Simulation summary

* one Ta atom on suspended single-layer 1H-MoS₂ with two vertically aligned S vacancies, one per face, adsorption geometry, 79-atom sheet under periodic boundary conditions: r2SCAN+rVV10 highest occupied eigenvalue aligned to the electrostatic vacuum potential on the atom's side -5.06 eV, lowest unoccupied molecular orbital (LUMO) energy with respect to the vacuum on the atom's side of the sheet -4.49 eV
* Pca2_1 ZrO₂:(Al,Si) with 6.25% Al and 3.12% Si on the cation sublattice and 1.56% charge-compensating V_O on the O sublattice, no applied stress, one SQS realization with cell contents Zr₂₉Al₂SiO₆₃: r2SCAN+rVV10 (remark: not checked against measurements; the polar phase is strongly distorted) Hill-averaged bulk modulus 199 GPa, Hill shear modulus, GH 77 GPa
* single adatom of Mo on Ru(0001) with one quarter of its top-layer sites taken by Sb: transition-state theory on RPBE with PBEsol's prefactor (remark: not checked against measurements; the added element's arrangement is assumed) per-path rate constant for hopping in the lowest-barrier direction at 25 °C 2e-06 s⁻¹, per-path rate constant for hopping in the lowest-barrier direction at 100 °C 0.0090 s⁻¹, per-path rate constant for hopping in the lowest-barrier direction at 250 °C 130 s⁻¹, per-path rate constant for hopping in the lowest-barrier direction at 400 °C 27000 s⁻¹
* TiN (titanium nitride) (space group Fm3̄m), freestanding [111]-oriented nanowire, 0.94 nm in diameter,, 54 atoms per unit cell, composition Ti₂₇N₂₇: DFT (r2SCAN) (remark: magnetic here, unlike the bulk, perhaps spuriously) mean bond-length relaxation (d_relaxed − d_ideal)/d_ideal from the ideal cut -2.6 %, greatest width of the nanowire between atomic centres 8.3 Å
* monoclinic HfO2 (space group P21/c), N on O's site, on the O site with 3 Hf neighbours at a mean 2.08 Å, net spin 1 μB at charge +2 and 0 μB at charge +1, in a metastable form at charge +1: DD-r2SCAN (remark: it has rearranged away from the named sites; one charge is never the lowest (negative U); such values missed their lab check) classical (Franck-Condon) emission energy for radiative electron capture at charge +2 2.63 eV, vertical photoionization energy for electron emission from charge state +1 5.75 eV
* OH/NH-covered β-Si₃N₄(0001), with 6.0 OH nm⁻² and 6.0 NH nm⁻², tricarbonyl(cycloheptatriene)molybdenum adsorbed, slab cell with a surface area of 1.50 nm²: r2SCAN+rVV10 (remark: not checked against measurements; the slab has a lower form) non-dissociative adsorption energy (negative if bound) -0.83 eV
* amorphous InGaZnO_x (In/Ga/Zn molar ratio 2/2/1), O atom (bonded to 1 In, 2 Ga and 1 Zn at 1.88 to 2.30 Å), defect-free quenched configuration #6: DFT (r2SCAN) (remark: such values missed their lab check; a learned potential made the glass) ¹⁷O quadrupolar coupling constant C_Q 4.63 MHz, quadrupolar asymmetry parameter ηQ 0.61
* hydroxylated m-ZrO₂(1̄11) with 4.5 × 10¹⁴ bridging OH/cm², reaction [C2H5O]* + HfCl4 → Cl* + [C2H5O]HfCl3* at a full inhibitor layer of ethanol (bound by EtOH + OH* → C2H5O* + H2O; 4.5 per nm²), 1.33 nm² supercell, gas pressure 10 Pa: transition-state theory on HSE06-D3(BJ)//r2SCAN+rVV10 (remark: not checked against measurements; from a constrained structure, not a true saddle; with estimated vibrations) log10 of the reaction probability at 250 °C 0.0